First-principles data

CaMn2Ge2 [I4/mmm], (100) surface, 5.9 Å film by CHGNet 0.3.0 (machine-learned potential) → surface formation energy 0.93 J/m^2
wurtzite ZnS [P63mc], (11-20) surface, 7.7 Å film by PBE+D3(BJ) (remark: doubtful: it includes the strain energy of another functional's geometry) → surface formation energy 0.69 J/m^2